With PBE, we obtain for LaYS2 (lanthanum yttrium sulfide) (P4/mmm) a density of states within about 0.4 eV of the Fermi level of 0.514 states/eV per atom and an energy of mixing from LaS and YS in the Fm-3m structure of 46.88 meV/atom. Calculations on Nb (Im-3m) with RPBE yield a density of states within about 0.4 eV of the Fermi level of 1.339 states/eV per atom.